DFT results

Calculations on Al(CH3) adsorbed on Ru(0001) with rev-vdW-DF2 yield a net charge of the adsorbed species by Bader analysis of 1.06 e, a ΔΦ (after minus before adsorption) at one adsorbate per 1.02 nm² of -0.29 eV and a highest adsorbate normal-mode frequency (harmonic approximation) of 3021 cm^-1.
Calculations on CH₂OH adsorbed on N(CH₃)₂-precovered Mo(110) with 4.5 N(CH₃)₂ per nm² (1.12 nm² cell) with rev-vdW-DF2 (remark: the layer rearranges into a higher form than its reference, and a lower one may exist) yield a net charge of the adsorbed species by Bader analysis of -0.59 e, a ΔΦ (after minus before adsorption) of -0.10 eV and a highest adsorbate normal-mode frequency (harmonic approximation) of 3517 cm^-1.